Task: estimate the a collision-limit estimate on CCSD(T)//PBE0-D3(BJ) result for the gas-phase reaction [Sr(OEt)2]2 → 2 Sr(OEt)2 (remark: not checked against measurements).
Answer: log10 of the upper limit to the high-pressure-limit rate constant (s⁻¹) at 200 °C -8.7, log10 of the upper limit to the high-pressure-limit rate constant (s⁻¹) at 300 °C -3.6 and log10 of the upper limit to the high-pressure-limit rate constant (s⁻¹) at 400 °C 0.0

Q: What does RPBE//PBE0-D3(BJ) give for the gas-phase reaction Al(iPr-amd)Cl2 → Al(iPr-amd)Cl + Cl (iPr-amd: N,N'-diisopropylacetamidinate) (remark: not checked against measurements)?
A: The enthalpy of reaction at 298 K is 474.0 kJ/mol.

Q: What does a collision-limit estimate on PBE0-D3(BJ) give for the gas-phase reaction WCl5(OH) → WCl4(OH) + Cl (remark: not checked against measurements)?
A: The log10 of the upper limit to the high-pressure-limit rate constant (s⁻¹) at 200 °C is -6.1, the log10 of the upper limit to the high-pressure-limit rate constant (s⁻¹) at 300 °C is -2.0 and the log10 of the upper limit to the high-pressure-limit rate constant (s⁻¹) at 400 °C is 0.8.

Task: estimate the ωB97M-V//r2SCAN+rVV10 result for HCl adsorbed on bare bixbyite In2O3(111) (coverage 0.56 per nm², reacted: split into Cl (on In) and H (on O), 1 Cl-H bond opened) (remark: not checked against measurements; other products may be lower).
Answer: reactive adsorption energy from the gas (negative if exothermic) -2.87 eV